Simulation summary

formula, symmetry, system, theory, remark, result, expt.
AuCu7Sn8, P-3m1, "neutral Cu vacancy (site 2 of 4), 48-atom cell", optB88-vdW, -, DOS near EF (about ±0.4 eV) 0.351 states/eV per atom, -
Al5Ru, "I4/mcm, no. 140", -, DFT (PBEsol), -, DOS near EF (about ±0.4 eV) 0.453 states/eV per atom, -
Pt2Zr2SSe7, "P3m1, no. 156", "phosphorus at the selenium position (P_Se) (site 3 of 7), 1 in 21", r2SCAN+D3(BJ), -, DOS near EF (about ±0.4 eV) 0.140 states/eV per atom, -
Cu2C3S3, "P-1, no. 2", -, AM05, -, DOS near EF (about ±0.4 eV) 0.225 states/eV per atom, -
Sn2MnZr3Hf3, "P-62m, no. 189", "arsenic at the tin position (As_Sn), 16.7% As", r2SCAN+rVV10, -, DOS near EF (about ±0.4 eV) 0.924 states/eV per atom, -
Ni12Ti, "I4/mmm, no. 139", "neutral nickel vacancy (V_Ni) (10-fold site), 26-atom cell", DFT (PBEsol), -, DOS near EF (about ±0.4 eV) 1.607 states/eV per atom; spin polarization near the Fermi level -41.99 %; total magnetization of the cell 9.12 μ_B; largest atomic spin magnetic moment 0.533 μ_B, -
Ag5IrCa6, "C2/m, no. 12", -, DFT-LDA, -, DOS near EF (about ±0.4 eV) 0.564 states/eV per atom, -
Ga3NiPt4Y2, "C222, no. 21", -, DFT (PBEsol), -, DOS near EF (about ±0.4 eV) 0.542 states/eV per atom, -
BaMg2PtSi, I4mm, "neutral Si interstitial, 25-atom cell", HSE06 hybrid DFT, "doubtful: the average over energy may be far from the value at the Fermi level itself, and can even change the other way", DOS near EF (about ±0.4 eV) 0.304 states/eV per atom, -
SnAg2Au9, "P4/mmm, no. 123", -, r2SCAN meta-GGA, -, DOS near EF (about ±0.4 eV) 0.322 states/eV per atom, -
Nb2MoWB2, Pm, -, DFT (PBEsol), -, DOS near EF (about ±0.4 eV) 0.345 states/eV per atom; energy relative to the composition-weighted average of NbMoB and NbWB in their Cmcm forms -1.850 meV/atom, -
Al2IrLa, "R3m, no. 160", "nickel at the aluminum position (Ni_Al) (site 2 of 2), 1 in 16", WC, -, DOS near EF (about ±0.4 eV) 0.663 states/eV per atom, -
Al4HgZnPt10, "Immm, no. 71", -, MS1, -, DOS near EF (about ±0.4 eV) 0.206 states/eV per atom, -
Ta2PtS6, "C2/m, no. 12", -, AM05, -, DOS near EF (about ±0.4 eV) 0.143 states/eV per atom, -
Al4Pt2Co, "R-3m, no. 166", "neutral aluminum self-interstitial (Al_i), 28-atom cell", r2SCAN meta-GGA, -, DOS near EF (about ±0.4 eV) 0.256 states/eV per atom; spin polarization near the Fermi level 26.70 %; total magnetization of the cell 2.748 μ_B; largest atomic spin magnetic moment 1.225 μ_B, -
TaHfC2, "R-3m, no. 166", "neutral tantalum on the hafnium site (Ta_Hf), 28-atom cell", r2SCAN meta-GGA, -, DOS near EF (about ±0.4 eV) 0.261 states/eV per atom, -
Hf4GeC2S, "P-6m2, no. 187", "neutral carbon self-interstitial (C_i), 32-atom cell", r2SCAN meta-GGA, -, DOS near EF (about ±0.4 eV) 0.248 states/eV per atom, -
Ga4ZnAu3La2, "P-4m2, no. 115", "neutral gallium vacancy (V_Ga) (site 3 of 3), 30-atom cell", DFT (PBEsol), -, DOS near EF (about ±0.4 eV) 0.533 states/eV per atom, -
Rh3Ru11, "P3m1, no. 156", "gold at the ruthenium position (Au_Ru) (site 5 of 11), 9.09% Au", r2SCAN meta-GGA, -, DOS near EF (about ±0.4 eV) 0.936 states/eV per atom, -
TaSc2Ba3O9, "P-3m1, no. 164", "neutral scandium vacancy (V_Sc), 30-atom cell", r2SCAN meta-GGA, -, DOS near EF (about ±0.4 eV) 0.868 states/eV per atom, -
Ag3LiBa2Ge4, "P-4m2, no. 115", -, DFT-LDA, -, DOS near EF (about ±0.4 eV) 0.528 states/eV per atom, -
WOBr2I2, "C2/m, no. 12", -, r2SCAN+rVV10, -, DOS near EF (about ±0.4 eV) 0.216 states/eV per atom, -
Zn2Ir2B, "P4/mbm, no. 127", "neutral iridium vacancy (V_Ir), 40-atom cell", r2SCAN+SOC, -, DOS near EF (about ±0.4 eV) 0.308 states/eV per atom, -
MoSnTe4, "P-6m2, no. 187", "neutral tin vacancy (V_Sn), 24-atom cell", r2SCAN+rVV10, -, DOS near EF (about ±0.4 eV) 0.371 states/eV per atom, -
Ni9Ge2As, P4/mmm, -, r2SCAN meta-GGA, "doubtful: the average over energy may be far from the value at the Fermi level itself, and can even change the other way", DOS near EF (about ±0.4 eV) 0.643 states/eV per atom, -
La6Ge3I5, "P-1, no. 2", "tellurium at the iodine position (Te_I) (site 2 of 3), 1 in 10", r2SCAN+D3(BJ)-ATM, -, DOS near EF (about ±0.4 eV) 0.195 states/eV per atom, -
AlMn, "Pm-3m, no. 221", -, r2SCAN+rVV10, -, DOS near EF (about ±0.4 eV) 0.513 states/eV per atom; spin polarization near the Fermi level -36.19 %; largest atomic spin magnetic moment 3.310 μ_B, "AlMn (τ, P4/mmm): ordered moment 1.94 μB (for Mn)"
Mo3Ti5N4, "Pmm2, no. 25", "neutral nitrogen vacancy (V_N) (next to 5 Mo and 1 Ti), 24-atom cell", r2SCAN+SOC, -, DOS near EF (about ±0.4 eV) 0.607 states/eV per atom, -
ZrZnInAl, Pmmm, "Mg substituting for In, 1 in 8", DFT (PBEsol), -, DOS near EF (about ±0.4 eV) 0.281 states/eV per atom, -
Nb3S4, P63/m, "Ru substituting for Nb, 1 in 12", DFT (PBEsol), -, DOS near EF (about ±0.4 eV) 0.400 states/eV per atom, -
Si2CGe, Pmm2, -, GFN1-xTB (tight binding), -, DOS near EF (about ±0.4 eV) 0.095 states/eV per atom, -
ordered Ir3Te7.5Se0.5, "P1, no. 1", middle pair, DFT (PBEsol), -, DOS near EF (about ±0.4 eV) 0.328 states/eV per atom; defect–defect interaction energy (negative if attractive) -0.215 eV, -